DFT results

At the GGA-PBEsol level, the band of the O-H stretch of weakly hydrogen-bonded OH bonded to Si (the lower in wavenumber of 2 such; 3 modes per cell) at the reacting site before the step O-SiMe3* + AlCl3 → O-AlCl2* + SiMe3Cl (earlier: SiMe3(NMe2) binds at O-H and loses NMe2 as HNMe2) on α-cristobalite SiO2(101) surface with 4.9 single silanol groups per nm² (1.6 nm² cell) (remark: not checked against measurements; rough, from few k-points) shows an IR intensity per cell summed over both in-plane directions of 1600 km/mol.
At the GGA-PBEsol level, the band of the wag of GeH2 bonded to two Ge (mixed with the bend of SiH bonded to Ge and two Si; one mode per cell) at the reacting site after the step Ge2H6(g) → Ge2H5* + H* (at the two atoms of one dimer (bare Si and bare Ge)) on otherwise hydrogen-saturated 2×1 silicon (001) surface (2.4 nm² cell) (remark: not checked against measurements; the product may have lower forms) shows an IIR per cell (E ⊥ surface) of 7.9 km/mol.